First-principles data

According to rev-vdW-DF2, the reaction Ru(chd)(CO)* → Ru(chd)* + CO* on Ru(0001) (chd: 1,3-cyclohexadiene) has a breaking Ru-C bond distance at the TS of 2.62 angstrom, a transition-state imaginary-mode wavenumber with immobile slab atoms, sign dropped of 63 1/cm, a transition-state net Bader charge of the adsorbate of -0.16 e and a ZPE difference between transition state and initial state of 0.08 eV.
According to rev-vdW-DF2, the reaction Ru(CO)* → Ru* + CO* on Al-terminated RuAl(100) has a breaking Ru-C bond distance at the TS of 3.42 angstrom, a transition-state imaginary-mode wavenumber with immobile slab atoms, sign dropped of 47 1/cm, a transition-state net Bader charge of the adsorbate of -3.59 e and a ZPE difference between transition state and initial state of -0.05 eV.